Computed values

Within PBEsol, ScBiO4 (001) (P2/c, monoclinic) (8.0-Å-thick slab) is found to have an electron affinity of 6.4 eV. 1T-niobium diselenide was studied in r2SCAN+D3(BJ), where its lattice constant a equals 3.482 Å, its lattice constant c equals 6.255 Å, its density equals 6.342 g/cm³, its mean distance to the nearest neighbour equals 2.599 Å and its mean distance from Se to its 3 nearest neighbours equals 2.599 Å. In the lab, NbSe2 (P-3m1) shows a = 3.53, c = 6.29 Å (1T). In the lab, NbSe2 (4H) shows a density of 6.46 g/cm³. Co substituting for Ni in Pt2Ni2GeSi (P4mm) (1 in 8) was studied in MACE-MPA-0 (machine-learned potential), where its substitution energy equals 0.3 eV. Ni5SiSe2 (I4/mmm, tetragonal) was studied in HSE06+D3(BJ), where its calculated band gap equals 0.0 eV. The (111) surface of Mn2Rh6B (Fm-3m) (13.4 Å film) was studied in PBEsol+DMFT, where its largest lasting moment of a d shell in the paramagnet equals 4.148 μB and its largest instantaneous moment of a d shell equals 4.226 μB. A neutral C interstitial in Pt3Ag (P-6m2) (36-atom cell, Pt-rich) was studied in PET-MAD-S 1.6 (machine-learned potential), where its formation energy equals 1.5 eV. Within r2SCAN, Y9AgPd5Cu3 (Cm, monoclinic) (widely separated impurity pair) (remark: doubtful: the reference from which the result counts may be unsound) is found to have an interaction energy of the pair (negative for attraction) of 0.029 eV. Within optB88-vdW, Ag substituting for Mg in MgV2O4 (Imma) (1 in 4) (remark: doubtful: it includes the strain energy of another functional's geometry) is found to have a substitution energy of 5.1 eV. Within HSE06, Ni substituting for Pd in MgPt5Pd2 (C2/m) (1 in 8) is found to have a substitution energy of 0.5 eV. Within r2SCAN, ordered ScTe0.5Se0.5 (R3m, rhombohedral) is found to have a formation energy of -1.6 eV per atom. Within HSE06, WPt6In (P4/mmm, tetragonal) is found to have a density of states within about 0.4 eV of the Fermi level of 0.481 states/eV per atom. ordered ZnS0.875Se0.125 (P-4m2, tetragonal) was studied in r2SCAN+D3(BJ), where its calculated widest gap near the Fermi level equals 2.553 eV and its calculated gap between filled and empty levels equals 2.553 eV. A film, in (110) orientation, of Ru3Ir2NiAl2 (around 8 Å in thickness, indices relative to the ordered structure's axes) was studied in PBEsol, where its lattice constant a equals 3.861 Å, its lattice constant b equals 14.06 Å, its mean distance to the nearest neighbour equals 2.510 Å and its height between the outermost atoms equals 6.164 Å. A Ga-for-Hg substitution (Ga_Hg) in ordered Cd0.25Hg0.25Zn0.5Te (Cm, monoclinic) (1/4 substitution) was studied in r2SCAN+SOC (remark: doubtful: it includes the strain energy of another functional's geometry), where its substitution energy equals 0.5 eV. Within mBEEF, a two-dimensional structure of Ga6Te5Se (remark: doubtful) is found to have an ionization potential of 5.5 eV. Ba2Pt6SiAs (11-20) (R-3m, rhombohedral) (10.0-Å-thick slab) was studied in MACE-MPA-0 (machine-learned potential), where its surface energy equals 0.9 J/m².